Computed values

HSE06+BSE predicts that RbAgPtF6 (rubidium silver platinum fluoride) (P312, No. 149) has an energy of the lowest optically active exciton of 1.914 eV.
G0W0+BSE predicts that chlorine (Cl) (Cmce, No. 64) (+2.25% strain applied along the [100] axis) (remark: doubtful: the step to a band edge, which was taken from another method's bands, may not hold here) has an energy of the lowest optically active exciton of 5.859 eV and a n(589 nm) with excitonic effects of 1.612.
HSE06+BSE predicts that dichlorodifluoromethane (CCl2F2) (Fdd2, No. 43) (pressurized to 4 GPa) (remark: doubtful: the result may have an error that comes from the set-up or the analysis) has an energy of the lowest optically active exciton of 5.301 eV.
HSE06+BSE gives CB4Cl6O (R3m, No. 160) (pressurized to 2 GPa) (remark: doubtful: the result may have an error that comes from the set-up or the analysis) an energy of the lowest optically active exciton of 3.516 eV.
HSE06+BSE gives AlSiO3 (P-31m, No. 162) (-2% strain applied along the [1-100] axis) an energy of the lowest optically active exciton of 5.724 eV and a n(589 nm) with excitonic effects of 1.848.
HSE06+BSE predicts that Y2VAsO8 (I-4, No. 82) (remark: doubtful: the result may have an error that comes from the set-up or the analysis) has an energy of the lowest optically active exciton of 3.830 eV.
G0W0+BSE gives YScO3 (Pnma) (-3% uniaxial strain along [001]) (remark: doubtful: the step to a band edge, which was taken from another method's bands, may not hold here) an energy of the lowest optically active exciton of 6.271 eV and a threshold energy for strong absorption (10 per micrometer) of 6.111 eV.
Experiment gives unstrained Gd2O3 (Ia-3) a refractive index of 1.82 (at 5000 nm). HSE06+BSE gives A-gadolinium oxide (under biaxial strain of +0.5% in the (10-10) plane) (remark: doubtful: the k-points may have missed a band edge, or a crossing of bands) an energy of the lowest optically active exciton of 5.281 eV and a n(589 nm) with excitonic effects of 2.096.
HSE06+BSE gives C7H5P (Pc, No. 7) (-0.5% strain applied along the [010] axis) an energy of the lowest optically active exciton of 2.835 eV.
HSE06+BSE predicts that C4H16Cl6N2Pt (Immm) (at 8 GPa) (remark: doubtful: the result may have an error that comes from the set-up or the analysis) has an energy of the lowest optically active exciton of 2.414 eV.
HSE06+BSE predicts that CF2OS (P2_1/c, No. 14) (under biaxial strain of -2.25% in the (010) plane) (remark: doubtful: the result may have an error that comes from the set-up or the analysis) has an energy of the lowest optically active exciton of 2.946 eV.
HSE06+BSE predicts that neon (Ne) (Fm-3m, No. 225) has an energy of the lowest optically active exciton of 10.78 eV.
HSE06+BSE gives krypton (Kr) (Fm-3m, No. 225) an energy of the lowest optically active exciton of 6.593 eV.